Crystal & Case & Theory & Remark & Result \\
\hline
amorphous In-Ga-Zn oxide (In:Ga:Zn = 4:2:3) & O atom (bonded to 3 In; 2.68 Å from the defect) at interstitial H (charge -1; as H on metal; nearest metals Zn at 1.6 Å, Zn at 2.0 Å, Ga at 2.5 Å, In at 3.2 Å and In at 3.2 Å) & LAK on r²SCAN geometries & such values missed their lab check; a learned potential made the glass; usually not the lowest form at this charge & ¹⁷O QCC (C_Q) 6.29 MHz \\
amorphous In-Ga-Zn-O (In:Ga:Zn = 1:3:2) & O atom (bonded to 1 In and 2 Ga; 3.22 Å from the defect) at interstitial H (charge -1; as a hydroxyl; nearest metals Zn at 2.4 Å, Zn at 2.5 Å, Zn at 2.8 Å, In at 2.9 Å and Ga at 2.9 Å) & LAK on r²SCAN geometries & such values missed their lab check; a learned potential made the glass; metals trap two of the electrons, and in HSE06 such forms are almost never as stable as charge +1 & ¹⁷O QCC (C_Q) 5.89 MHz \\
low-density non-crystalline InGaZnO4 (mass density 4.75 g/cm³) & O atom (bonded to 2 In and 1 Ga at 1.83 to 2.13 Å), defect-free quenched configuration #1 & LAK on r²SCAN geometries & such values missed their lab check; a learned potential made the glass & ¹⁷O QCC (C_Q) 5.44 MHz \\
amorphous In-Zn oxide (In:Zn = 1:2) & O atom (bonded to 2 In and 2 Zn at 2.02 to 2.14 Å), defect-free, quenched sample 1 & r2SCAN meta-GGA & such values missed their lab check; a learned potential made the glass & ¹⁷O QCC (C_Q) -1.82 MHz; EFG asymmetry parameter η 0.78 \\
amorphous In-Zn-O with In:Zn = 1:1 & O atom (bonded to 3 In and 1 Zn; to 3 In and 2 Zn without the defect; 3.13 Å from the defect) at an O vacancy (charge +2; the missing O was bonded to 4 In; nearest metals In at 2.1 Å, In at 2.3 Å, In at 2.6 Å, In at 2.7 Å and Zn at 3.0 Å) & LAK on r²SCAN geometries & such values missed their lab check; a learned potential made the glass; includes a lasting rearrangement of the glass & ¹⁷O QCC (C_Q) 2.64 MHz \\
amorphous In-Ga-Zn-O (In:Ga:Zn = 3:1:1) & O atom (bonded to 2 In and 2 Zn at 1.88 to 2.26 Å), defect-free quenched configuration #3 & LAK on r²SCAN geometries & such values missed their lab check; a learned potential made the glass & ¹⁷O QCC (C_Q) 2.22 MHz \\
amorphous In-Ga-Zn-O (In:Ga:Zn = 3:2:1) & O atom (bonded to 3 In and 1 Ga; 3.86 Å from the defect) at an O vacancy (charge +2; the missing O was bonded to 4 In; nearest metals In at 2.4 Å, In at 2.6 Å, In at 2.6 Å, In at 2.7 Å and Ga at 3.8 Å) & LAK on r²SCAN geometries & such values missed their lab check; a learned potential made the glass & ¹⁷O QCC (C_Q) -2.56 MHz \\
amorphous In-Zn-O with In:Zn = 1:5 & O atom (bonded to 3 In and 1 Zn; 2.77 Å from the defect) at an O vacancy (charge +2; the missing O was bonded to 3 In and 2 Zn; nearest metals In at 2.5 Å, In at 2.5 Å, Zn at 2.5 Å, In at 2.6 Å and Zn at 2.7 Å) & r2SCAN meta-GGA & such values missed their lab check; a learned potential made the glass & ¹⁷O QCC (C_Q) 4.60 MHz; EFG asymmetry parameter η 0.10 \\
amorphous In-Ga-Zn-O (In:Ga:Zn = 10:1:1) & O atom (bonded to 3 In and 1 Zn at 2.07 to 2.34 Å), defect-free quenched configuration #3 & HSE06 on r²SCAN geometries & such values missed their lab check; a learned potential made the glass; the sign means little, as η is near 1 & ¹⁷O QCC (C_Q) -1.58 MHz \\
amorphous In-Ga-O with In:Ga = 1:1 & O atom (bonded to 1 In and 2 Ga; 3.22 Å from the defect) at an O vacancy holding one H (charge -1; as H on metal; the missing O was bonded to 2 In and 1 Ga; nearest metals In at 1.8 Å, In at 2.1 Å, Ga at 2.1 Å, In at 3.7 Å and Ga at 3.7 Å) & LAK on r²SCAN geometries & such values missed their lab check; a learned potential made the glass; metals trap two of the electrons, and in HSE06 such forms are almost never as stable as charge +1 & ¹⁷O QCC (C_Q) 4.66 MHz \\
amorphous In-Ga-Zn-O (In:Ga:Zn = 2:2:1) & O atom (bonded to 1 In and 2 Ga; to 2 In and 2 Ga without the defect; 3.77 Å from the defect) at interstitial H (charge +1; as a hydroxyl; nearest metals Ga at 2.3 Å, Zn at 2.6 Å, Ga at 2.9 Å, In at 3.1 Å and Ga at 3.2 Å) & HSE06 on r²SCAN geometries & such values missed their lab check; a learned potential made the glass; includes a lasting rearrangement of the glass & ¹⁷O QCC (C_Q) 4.30 MHz \\
amorphous In-Ga-Zn-O (In:Ga:Zn = 2:1:3) & O atom (bonded to 2 In and 1 Ga at 1.85 to 2.14 Å), defect-free quenched configuration #2 & HSE06 on r²SCAN geometries & such values missed their lab check; a learned potential made the glass & ¹⁷O QCC (C_Q) 4.71 MHz \\
amorphous Ga-Zn-O with Ga:Zn = 2:1 & O atom (bonded to 1 Ga and 2 Zn; to 1 Ga and 3 Zn without the defect; 2.58 Å from the defect) at interstitial H (charge +1; as a hydroxyl; nearest metals Ga at 2.4 Å, Ga at 2.5 Å, Zn at 2.8 Å, Zn at 2.9 Å and Zn at 3.3 Å) & LAK on r²SCAN geometries & such values missed their lab check; a learned potential made the glass; includes a lasting rearrangement of the glass & ¹⁷O QCC (C_Q) 4.75 MHz \\
amorphous In-Ga-Zn-O (In:Ga:Zn = 3:1:2) & O atom (of a hydroxyl; neighbours Zn at 1.94 Å (which has 4 O), In at 2.13 Å (6 O), In at 2.31 Å (5 O); H at 1.046 Å; 1.05 Å from the defect) at interstitial H (charge +1; as a hydroxyl; nearest metals Zn at 2.3 Å, Zn at 2.4 Å, In at 2.6 Å, In at 2.6 Å and In at 2.8 Å) & r2SCAN meta-GGA & such values missed their lab check; a learned potential made the glass & ¹⁷O QCC (C_Q) -2.44 MHz; EFG asymmetry parameter η 0.62 \\
amorphous In-Ga-Zn oxide (In:Ga:Zn = 5:1:3) & O atom (bonded to 3 In and 1 Zn; 2.97 Å from the defect) at interstitial H (charge +1; as a hydroxyl; nearest metals Zn at 2.4 Å, In at 2.6 Å, Ga at 2.6 Å, In at 2.8 Å and In at 3.1 Å) & r2SCAN meta-GGA & such values missed their lab check; a learned potential made the glass & ¹⁷O QCC (C_Q) 2.25 MHz; EFG asymmetry parameter η 0.39 \\
amorphous In-Ga-Zn oxide (In:Ga:Zn = 1:2:1) & O atom (of a hydroxyl; neighbours Zn at 2.06 Å (which has 4 O), In at 2.21 Å (5 O), In at 2.37 Å (5 O); H at 0.990 Å; 0.99 Å from the defect) at interstitial H (charge -1; as a hydroxyl; nearest metals Zn at 2.3 Å, Zn at 2.4 Å, Ga at 2.5 Å, In at 2.7 Å and In at 3.0 Å) & HSE06 on r²SCAN geometries & such values missed their lab check; a learned potential made the glass; metals trap two of the electrons, and in HSE06 such forms are almost never as stable as charge +1 & ¹⁷O QCC (C_Q) -4.54 MHz; EFG asymmetry parameter η 0.62 \\